First-principles data

We ran r2SCAN+rVV10 on Fd-3m ZrW2(100) on a Fm-3m MnS(100) substrate (remark: this method failed a lab check: work of separation) and found that its work of separation is 3.32 J m⁻².